DFT results

GGA-PBE gives Ag₃Bi₂AsS₆ in P3̄m1 a formation energy per atom of -0.15 eV atom⁻¹.
MACE-MPA-0 (machine-learned potential) gives ordered Ge₀.₅Si₀.₅O₂ in Cmmm (under uniaxial strain of -1.2% in the [001] direction) a frequency of the lowest Γ-point optical mode (negative values denote imaginary frequencies) of 190.0 cm^-1.
GGA-PBE predicts that WO₃ in Pm3̄m (biaxially strained by -3% in the (110) plane) (remark: doubtful) has a frequency of the lowest Γ-point optical mode (negative values denote imaginary frequencies) of -309.1 cm^-1.
GW (G₀W₀@PBEsol) predicts that GeZr2O6 in C222 has a theoretical band gap E_g of 6.61 eV.
HSE03 gives Mg3MnZn2O6 in P3m1 (remark: not the ground state) a largest local magnetic moment (spin contribution) of 4.008 Bohr magnetons.
GGA-PBE predicts that WMo5N6 in C2/m (+2.25% shear strain between [100] and [001]) has a mean nearest-neighbour distance of 2.158 angstrom, a shortest Mo nearest-neighbour distance of 2.150 angstrom and a longest Mo bond length in the first coordination shell of 2.213 angstrom.
PET-OMat-S (machine-learned potential) gives RuNiAl₂ in P4/mmm a bulk modulus B of 171 GPa.
GGA-PBEsol predicts that PbTiO₂S in Pmm2 has a formation energy per atom of -1.83 eV atom⁻¹.